Simulation summary

Q: What does r2SCAN+rVV10 give for amorphous C$_{0.61}$B$_{0.24}$N$_{0.15}$ (density 3.048 g/cm³) (remark: a learned potential made the glass)?
A: The Young's modulus is 598 GPa, the mean coordination is 3.73, the mean bond length is 1.535 Å, the formation energy is 0.228 eV/atom and the pressure is 14 GPa.

Task: estimate the r2SCAN+rVV10 result for amorphous hafnium aluminum silicon oxynitride (Hf$_{0.68}$Al$_{0.17}$Si$_{0.15}$O$_{0.766}$N$_{0.766}$) (remark: a learned potential made the glass).
Answer: density 8.105 g/cm³, Young's modulus 158 GPa, mean coordination of the cations 5.31, mean bond length 2.051 Å and formation energy -2.49 eV/atom